crystal & system & functional & remark & C_Q (e²qQ/h) of ¹⁷O [MHz] \\
\hline
amorphous form of InGaZnO4 & O atom (bonded to 3 In and 1 Zn; 3.75 Å from the defect) at interstitial H (charge -1; as H on metal; nearest metals In at 1.8 Å, In at 2.0 Å, Ga at 2.7 Å, Zn at 2.7 Å and Zn at 3.0 Å) & LAK on r2SCAN geometries & such values missed their lab check; a learned potential made the glass; usually not the lowest form at this charge; includes a lasting rearrangement of the glass & -1.68 \\